Cu2Lu2Sr2Se3S3 (Cm, no. 8)
functional: HSE03
incompressibility: 55 GPa

ordered K2Te0.5Se0.5 (P4/mmm, no. 123), keeping the Rb4TeSe lattice
functional: DFT-r2SCAN
computed min. direct gap: 2.229 eV

1T-PtS2 (P-3m1), +1.12% shear strain between [1-100] and [0001]
functional: HSE06+D3
computed min. direct gap: 1.730 eV
ΔE vs. the undeformed cell: 0.127 meV per atom
shear component of the stress tensor: 0.217 GPa

AgAuY2 (Amm2, no. 38)
functional: DFT-HSE06
ΔE_f: -0.62 eV per atom